DFT (PBEsol) gives SnS-structured monolayer SnSiSeTe with Si and Se uppermost and Sn and Te lowermost (structural relaxation initialized in a polar state) (remark: not checked against measurements; another form is lower than the polar one) a lattice parameter (armchair) of 4.629 angstrom, an a_zigzag of 4.072 angstrom, a height difference h between the uppermost and lowermost atomic planes of 2.72 angstrom, an off-center displacement of the metal ions along the armchair axis of 0.444 angstrom and a V(top vacuum) − V(bottom vacuum) of -0.657 V. DFT-LDA predicts that SnS-structured monolayer PbGeSSe with Ge and Se uppermost and Pb and S lowermost (structural relaxation initialized in a polar state) (remark: not checked against measurements) has a lattice parameter (armchair) of 4.118 angstrom, an a_zigzag of 4.015 angstrom, a height difference h between the uppermost and lowermost atomic planes of 2.74 angstrom, an off-center displacement of the metal ions along the armchair axis of 0.196 angstrom, a 2D in-plane polarization Pin of 199 pC/m and a V(top vacuum) − V(bottom vacuum) of -1.065 V.